## Te_Si at the NiSi2(001)/Si(001) interface, incorporated dose: 1.69x10^14 at/cm2
HSE06 results
remark: a lone dopant may differ; an idealized interface; the same calculation in r2SCAN failed its lab check
energy of segregation to the interface from within NiSi2: -1.15 eV
ΔSBH for electrons (doped − undoped): -0.24 eV

## hexagonal Pd2Si(11-21) covered by hexagonal MoC(11-20)
r2SCAN+rVV10 results
work per unit area to separate the interface into two free surfaces: 3.21 J m-2
shortest interatomic distance across the interface: 1.87 Å
contact potential difference V_CPD: -0.82 eV

## Ga impurity on a mixed (Ge,Si) site at the interface between NiSi0.5Ge0.5(010) and Si0.5Ge0.5(001), incorporated dose: 1.62x10^14 at/cm2
r2SCAN results
remark: an idealized interface; this method failed its lab check
E_rel (Ge site, Si0.5Ge0.5 interior, main interface site = 0): 0.88 eV
E_rel (Si site, Si0.5Ge0.5 interior, main interface site = 0): 0.85 eV
energy at the Si site in the seventh atomic layer of Si0.5Ge0.5 relative to the main interface site: 0.83 eV
E(Ge site, Si0.5Ge0.5 atomic layer 3) − E(main interface site): 0.65 eV
total energy with the impurity replacing Ge in the first atomic layer of Si0.5Ge0.5 minus that with it at the main interface site: 0.30 eV
dopant energy on the Si lattice site in the second NiSi0.5Ge0.5 atomic layer from the interface, relative to the primary interface site: 0.28 eV

## KTa0.75Sb0.25O3–YInO3 heterointerface, strained to SrTiO3 (001)
a dielectric-dependent hybrid with spin–orbit coupling results
remark: this method failed a lab check: barrier for electrons
conduction band offset (second layer relative to the first layer): 1.324 eV

## In(101)/B-type pentoxide-type Ta2O5(100) interface
r2SCAN+rVV10 with HSE06 band edges results
n-SBH: 0.40 eV

## Ge(110) covered by Hf3Si2
r2SCAN results
interfacial energy γ: 0.99 J m-2

## rutile CoF2(100) on top of orthorhombic Ca2Ge(001)
r2SCAN+rVV10 with HSE06 band edges results
valence band offset (film relative to the substrate): -2.94 eV
conduction band offset (film relative to the substrate): 1.33 eV

## tetragonal ZrO2(001) on top of rhombohedral BaNiF6(10-10)
r2SCAN+rVV10 with HSE06 band edges results
valence band offset (film relative to the substrate): 2.14 eV
conduction band offset (film relative to the substrate): 3.86 eV